First-principles data

- InGaZnO4 with an amorphous structure, O atom (bonded to 1 In, 1 Ga and 1 Zn; 2.83 Å from the defect) at an O vacancy holding one H (charge +1; as H on metal; the missing O was bonded to 2 In, 1 Ga and 1 Zn; nearest metals Ga at 1.7 Å, In at 2.4 Å, Zn at 2.6 Å, In at 2.8 Å and Zn at 3.2 Å): HSE06 on r2SCAN geometries (remark: such values missed their lab check; a learned potential made the glass) ¹⁷O quadrupole coupling C_Q (eQV_zz/h) 5.32 MHz